crystal  symmetry  system  method  remark  result
rhombohedral Sr₂N  R-3m, rhombohedral  (11-20) surface plane, film thickness 9.5 Å  LDA  -  N(E) within ~0.2 eV of EF 0.403 states/eV per atom
monoclinic ordered W₀.₅Mo₀.₅Te₂  Pm, monoclinic  two-dimensional (2D) nanosheet, 2 monolayers  PBE+D3(BJ)  -  N(E) within ~0.2 eV of EF 0.223 states/eV per atom
beta-Sn  -  (1 0 0) surface plane, film thickness 8.9 Å  LDA  -  N(E) within ~0.2 eV of EF 0.535 states/eV per atom
3R-TaS₂  -  two-dimensional (2D) nanosheet, 1-layer  GGA-PBE  -  N(E) within ~0.2 eV of EF 0.732 states/eV per atom
collapsed tetragonal CaFe₂As₂  -  (1 0 1) surface plane, film thickness 11.0 Å  GGA-PBE  doubtful  N(E) within ~0.2 eV of EF 1.028 states/eV per atom
Co  Fm-3m  (110) surface, 8.7 Å film  GGA-PBE  -  N(E) within ~0.2 eV of EF 1.146 states/eV per atom; spin polarization around the Fermi energy -73.36 %; maximum atom-resolved spin moment 1.880 μB
rock-salt LaSe  Fm-3m  -  r²SCAN  -  N(E) within ~0.2 eV of EF 0.596 states/eV per atom; mean Fermi velocity ⟨vF⟩ 6.961 10⁵ m/s
tetragonal TiTaC₂  P4/mmm, tetragonal  (1 1 0) surface plane, film thickness 4.4 Å  LDA  -  N(E) within ~0.2 eV of EF 0.381 states/eV per atom
CoNi2Si6  P-3m1  (10-10) surface, 13.2 Å film  revPBE  doubtful  N(E) within ~0.2 eV of EF 0.316 states/eV per atom
tetragonal TiCrN₂  P4/mmm, tetragonal  -  GGA-PBEsol  -  N(E) within ~0.2 eV of EF 0.403 states/eV per atom; mean Fermi velocity ⟨vF⟩ 4.908 10⁵ m/s; spin polarization around the Fermi energy 5.66 %; maximum atom-resolved spin moment 2.036 μB
C49 TiSi₂  Cmcm, orthorhombic  (0 0 1) surface plane, film thickness 5.4 Å  GGA-PBE  -  N(E) within ~0.2 eV of EF 0.517 states/eV per atom
monoclinic HfZr₂SnSe₈  C2/m, monoclinic  two-dimensional (2D) nanosheet, 2 monolayers  LDA  -  N(E) within ~0.2 eV of EF 0.115 states/eV per atom
B20 MnSi  P2₁3, cubic  (0 0 1) surface plane, film thickness 6.8 Å  GGA-PBE  -  N(E) within ~0.2 eV of EF 0.604 states/eV per atom; spin polarization around the Fermi energy -30.24 %; maximum atom-resolved spin moment 2.685 μB
trigonal TaWMo  P3m1, trigonal  (11-20) surface plane, film thickness 6.8 Å  GGA-PBE  -  N(E) within ~0.2 eV of EF 0.998 states/eV per atom
trigonal TiMoN₂  P-3m1, trigonal  (10-10) surface plane, film thickness 4.9 Å  LDA  -  N(E) within ~0.2 eV of EF 0.522 states/eV per atom
AlWRu  P3m1  (11-20) surface, 7.1 Å film  GGA-PBE  -  N(E) within ~0.2 eV of EF 0.839 states/eV per atom
Fe2O3  R-3c  (0001) surface, 6.6 Å film  GGA-PBEsol  -  N(E) within ~0.2 eV of EF 0.781 states/eV per atom; spin polarization around the Fermi energy -95.91 %; maximum atom-resolved spin moment 3.356 μB
orthorhombic KHg₂  Imma, orthorhombic  (1 1 0) surface plane, film thickness 8.6 Å  LDA  doubtful  N(E) within ~0.2 eV of EF 0.393 states/eV per atom
NbMoN2  P-6m2  (11-20) surface, 5.8 Å film  GGA-PBEsol  -  N(E) within ~0.2 eV of EF 0.639 states/eV per atom
hexagonal MnBi  P6₃/mmc, hexagonal  (10-10) surface plane, film thickness 11.0 Å  r²SCAN  -  N(E) within ~0.2 eV of EF 0.393 states/eV per atom; maximum atom-resolved spin moment 3.899 μB
CoNiAs2  P-3m1  -  GGA-PBEsol  -  N(E) within ~0.2 eV of EF 0.692 states/eV per atom; mean Fermi velocity ⟨vF⟩ 4.283 10⁵ m/s
trigonal TiS₂  P-3m1, trigonal  two-dimensional (2D) nanosheet, 1-layer  rVV10  doubtful  N(E) within ~0.2 eV of EF 0.148 states/eV per atom
NbW  Cmmm  -  r²SCAN  -  N(E) within ~0.2 eV of EF 0.659 states/eV per atom; mean Fermi velocity ⟨vF⟩ 7.135 10⁵ m/s
hexagonal WMo₂N₃  P-6m2, hexagonal  (11-20) surface plane, film thickness 5.7 Å  GGA-PBE  -  N(E) within ~0.2 eV of EF 0.412 states/eV per atom
tetragonal WMoGeSi₃  P4mm, tetragonal  (1 1 0) surface plane, film thickness 9.1 Å  PW91  -  N(E) within ~0.2 eV of EF 0.500 states/eV per atom
CsCl-type PdIn  -  -  BLYP  -  N(E) within ~0.2 eV of EF 0.369 states/eV per atom; mean Fermi velocity ⟨vF⟩ 9.939 10⁵ m/s
LaNi2Si  R-3m  (11-20) surface, 8.0 Å film  r²SCAN  -  N(E) within ~0.2 eV of EF 0.767 states/eV per atom
ZrHfC2  R-3m  -  r²SCAN  -  N(E) within ~0.2 eV of EF 0.127 states/eV per atom
YGe3  Cmcm  -  GGA-PBEsol  -  N(E) within ~0.2 eV of EF 0.321 states/eV per atom
cubic BeFeNiSi  F-43m, cubic  (1 1 0) surface plane, film thickness 7.6 Å  GGA-PBEsol  doubtful  N(E) within ~0.2 eV of EF 0.693 states/eV per atom
tetragonal GaBi  P4/nmm, tetragonal  -  GGA-PBEsol  -  N(E) within ~0.2 eV of EF 0.316 states/eV per atom; mean Fermi velocity ⟨vF⟩ 6.454 10⁵ m/s
ordered NiGe₀.₅Si₀.₅  -  film with its surfaces parallel to the (010) planes, thickness t ≈ 12 Å (ordered-cell indices)  GGA-PBE  -  N(E) within ~0.2 eV of EF 0.515 states/eV per atom